Computed values

1. C10H6N8 (P21/c): r²SCAN+rVV10 ΔHf 0.21 eV atom⁻¹
2. Eu₁₁Zn₆Sb₁₂ (C2/m, no. 12): r²SCAN+rVV10 ΔHf -0.97 eV atom⁻¹
3. Cd₂VCl₆ (R3̄, no. 148): r²SCAN+U+rVV10 ΔHf -1.40 eV atom⁻¹
4. RbK3In2I6 (C2/m): r²SCAN+rVV10 ΔHf -1.27 eV atom⁻¹